[r²SCAN] Y5InGe2 [Cmcm]: Fermi velocity = 1.51 10⁵ m/s
[r²SCAN] thallous borohydride (TlBH₄) [P4₂/nmc]: strongest Raman line between 1500 and 3000 cm⁻¹ = 2312 cm⁻¹, scattering efficiency of the strongest Raman line between 1500 and 3000 cm⁻¹ = 623.9 10⁻⁹ per cm and steradian, scattering efficiency of all the Raman lines between 1500 and 3000 cm⁻¹, longitudinal ones aside = 661.7 10⁻⁹ per cm and steradian, share of the strongest Raman line between 1500 and 3000 cm⁻¹ in the spectrum's area = 81 %
[r²SCAN] potassium mercury scandium telluride KHg₂ScTe₄ [C2/m]: formation energy = -0.76 eV per atom
[r²SCAN] lithium silver fluoride Li₂AgF₃ [P-3m1]: volume = 9.9 Å³ per atom
[rev-vdW-DF2] mitrofanovite Pt₃Te₄ [R-3m]: formation energy = -0.36 eV per atom
[GGA-PBEsol] lithium platinum boride Li₂Pt₂B [Pbam]: resistivity at 300 K = 12.8 μΩ cm
[r²SCAN] CaPbBr4 [P21/c]: hole mass in the heaviest direction = 1.11 mₑ, holes' distance to the next band at their edge = 0.54 eV, electrons' least distance to the next band, among the states near their edge = 0.50 eV, holes' least distance to the next band, among the states near their edge = 0.39 eV, mean mass of the heavier carrier in r2SCAN = 0.90 mₑ, ratio of the heavier carrier's mean mass to the lighter one's in r2SCAN = 1.88
[r²SCAN] skutterudite-type NiSb₃: coherence length without defects in r2SCAN = 1236 nm, London penetration depth without defects in r2SCAN = 61 nm, product of λ and the phonons' mean square energy = 93 meV², logarithmic mean energy of the phonons that couple in r2SCAN = 12.1 meV
[r2SCAN, for the best-conducting or the mean polarisation] CaY3Pd4 [Im-3m] (remark: above a zero of ε1 at 3.01 eV that is too damped to count): energy of the lowest plasmon for the best-conducting or the mean polarisation = 10.28 eV
[r2SCAN, of the electrons alone, at long wavelengths] ZnPt(CN)4 [I-4m2]: refractive index = 1.714, birefringence = 0.227
[r²SCAN] Na4ZrTi4O12 [P-3]: density = 3.87 g/cm³, energy above competing phases = 14 meV/atom, cohesive energy = 6.01 eV/atom
[HSE] MgSnN2 [I-42d]: net magnetic moment = 0.00 μB per atom
[r2SCAN+rVV10] cesium hexaiodoplatinate(IV) (Cs₂PtI₆) [I4mm]: formation energy = -0.91 eV per atom
[r²SCAN] Ba₃Ge₂C₆H₃ [R3m]: resistivity at 300 K of a square wire 8 nm wide in r2SCAN = 29.4 μΩ cm
[r2SCAN+rVV10] intermetallic Li₂Zn₅ [P6/mmm]: net magnetic moment = 0.00 μB per atom
[rev-vdW-DF2] CdF₂OZn [Cc]: formation energy = -1.87 eV per atom
[r2SCAN+rVV10] Th5SiSb3 [Cm]: volume = 32.7 Å³ per atom
[r2SCAN+rVV10] ClNbSe [P-3m1]: density = 5.50 g/cm³, energy above competing phases = 25 meV/atom, cohesive energy = 4.92 eV/atom
[r²SCAN] palladium platinum indium phosphide Pd₄PtInP [P4/mmm]: net magnetic moment = 0.00 μB per atom
[r2SCAN+rVV10] orthorhombic perovskite calcium zirconium sulfide: net magnetic moment = 0.00 μB per atom
[r2SCAN+rVV10] lutetium tantalum carbide LuTaC [R3m]: formation energy = -0.46 eV per atom
[r²SCAN] tetragonal holmium digermanate: formation energy = -2.88 eV per atom
[r2SCAN+rVV10] AgTe2 [P21/c]: net magnetic moment = 0.00 μB per atom
[r2SCAN+rVV10] silver copper titanium selenide AgCu₃TiSe₄ [P-43m]: density = 5.83 g/cm³, energy above competing phases = -2 meV/atom, cohesive energy = 4.02 eV/atom